Computed values

Task: estimate the PBEsol on HSE06 geometries result for a pair made of a Zr-for-Al substitution and an Al monovacancy (ZrAl–VAl) in wurtzite AlN (charge -1, spin 1/2, about C1 symmetry, nucleus: Al with 4 N at 1.87 to 1.89 Å, 1.87 Å from the atom with the most spin) (remark: the isotropic part lacks core polarization).
Answer: isotropic component of the aluminum-27 hyperfine interaction -21.5 MHz and b(²⁷Al) = (A_∥ − A_iso)/2 1.16 MHz

Q: What does DD-PBE0 on HSE06 geometries give for a pair made of a C-for-Al substitution and a Cl-for-O substitution (CAl–ClO) in α-Al₂O₃ (charge +1, spin 1/2, about C1 symmetry, nucleus: Al with 6 O at 1.83 to 1.97 Å, 2.71 Å from the atom with the most spin) (remark: the isotropic part lacks core polarization)?
A: The isotropic component of the aluminum-27 hyperfine interaction is 36.6 MHz and the b(²⁷Al) = (A_∥ − A_iso)/2 is 2.44 MHz.